Calculated properties

Task: estimate the r2SCAN result for the germanium interstitial in Sc₄SiS₃ (space group I4/mmm) (remark: with one S atom pushed out of its site).
Answer: binding energy of one added Ge atom -4.23 eV and volume that one added Ge atom takes up 32.9 Å³